Simulation summary

When the reaction Si-H + NH3 → Si-NH2 + H2 of one molecule with one Si-H bond in hydrogenated amorphous silicon, with 10% H (modelled as H12Si108) (at one 1.5 Å bond picked for a low transition state, with the attacked Si bonded to H at 1.50, Si at 2.32, Si at 2.36 and Si at 2.37 Å, and the leaving H to 1 Si, at the transition state) is calculated with r2SCAN+rVV10 (remark: a learned potential made the glass; the highest of 2 saddles), the Bader charge on the attacked Si atom is 0.72 e, the Bader effective charge of the departing H atom is -0.52 e, the Bader charge on the N atom of the molecule is -1.41 e and the q_Bader(transferred H) is 0.47 e.

When the reaction Si-O + HCl → Si-Cl + H-O of one molecule with one Si-O bond in low-density non-crystalline SiO₂ (at one 1.62 Å bond picked as typical, with the attacked Si bonded to 4 O, and the leaving O to 2 Si at an angle of 123° to the bond, before the molecule comes) is calculated with r2SCAN+rVV10 (remark: the glass is a bond-switching model), the Bader charge on the attacked Si atom is 3.26 e and the Bader effective charge of the departing O atom is -1.62 e.

When the reaction Si-O + H2S → Si-SH + H-O of one molecule with one Si-O bond in low-k organosilicate glass (SiCOH) with a 1:1 CH3:Si ratio (Si₂₂C₂₂O₃₃H₆₆ supercell) (at one 1.61 Å bond picked as typical, with the attacked Si bonded to 3 O and 1 C, and the leaving O to 2 Si at an angle of 149° to the bond, with the molecule beside it, before it reacts) is calculated with r2SCAN+rVV10 (remark: the glass is a bond-switching model), the Bader charge on the attacked Si atom is 3.15 e, the Bader effective charge of the departing O atom is -1.65 e, the Bader charge on the S atom of the molecule is 0.06 e and the q_Bader(transferred H) is -0.02 e.